First-principles data

Ti4PbSb in P-6m2 by RPA@r2SCAN -> formation energy from the elements -0.26 eV per atom
Mg₂CdAuZn₄ in Pm, no. 6 by PET-MAD-S 1.6 (machine-learned potential) -> formation energy from the elements -0.14 eV per atom
In₂AgAu₃Sn₃ in P3m1, no. 156 by LDA (remark: doubtful: it includes the strain energy of another functional's geometry) -> formation energy from the elements -0.19 eV per atom
ordered BaMg₂Si₁.₅Ge₀.₅O₇ in Pm, no. 6 by r2SCAN -> formation energy from the elements -3.02 eV per atom
In₆S₂OSe₆ in Imm2, no. 44 by SCAN (remark: doubtful: it includes the strain energy of another functional's geometry) -> formation energy from the elements -0.70 eV per atom
SrCd₂F₆ in C2/m, no. 12 by vdW-DF3-opt1 (remark: doubtful: it includes the strain energy of another functional's geometry) -> formation energy from the elements -2.80 eV per atom
RbIBr₆ in R3̄m, no. 166 by PET-MAD-S 1.6 (machine-learned potential) -> formation energy from the elements -0.68 eV per atom
Cs3VTe4 in I-43m by vdW-DF3-opt2 -> formation energy from the elements -0.76 eV per atom